First-principles data

According to HSE, Nb substituting for V in SrVO3 (P21/m) (1 in 6) (remark: doubtful) has a computed widest DOS gap near the Fermi level EF of 1.621 eV.